Calculated properties

Mg1 Pt6 Zn1 (Fm-3m) ((111) biaxial strain, ε = -1.6%) was studied in r2SCAN+SOC, where its calculated band-gap energy equals 0.0 eV.

Pb1 S3 Sn2 (P-3m1) (-2.25% uniaxial deformation along [1-100], cell otherwise fixed) was studied in HSE06, where its calculated band-gap energy equals 0.0 eV.